Calculated properties

According to r2SCAN meta-GGA, Nb5W (space group C2/m, No. 12) has a D(E) averaged from about 0.4 eV below to about 0.4 eV above E_F of 1.173 states/eV per atom and a largest normal-mode wavenumber at the simulation cell's Brillouin-zone center of 216.2 cm⁻¹.